DFT results

At the r2SCAN level, Ru3Co2RhAl6 (No. 65) shows a mean distance from Rh to its 8 nearest neighbours of 2.551 Å.

At the r2SCAN level, Nb10CuRh (C2/m) shows a mean distance from Rh to its 8 nearest neighbours of 2.794 Å and a mean distance from Cu to its 8 nearest neighbours of 2.807 Å.